Simulation summary

- clean (110) surface of tungsten, bis(ethylbenzene)molybdenum adsorbed on a full inhibitor layer of (dimethylamino)trimethylsilane (bound by SiMe3(NMe2) → SiC5H14N* + ½ H2; 2.0 per nm²), less one molecule per cell,, lateral cell area: 1.48 nm²: r2SCAN+rVV10 shortest distance from the molecule's H to the surface's W 1.89 Å, shortest distance from the molecule's C to the surface's W 2.31 Å, shortest distance from the molecule's Mo to the surface's W 2.60 Å, height of the precursor's Mo above the undisturbed layer's top heavy atom -2.7 Å, net Bader charge of the adsorbed molecule -1.09 e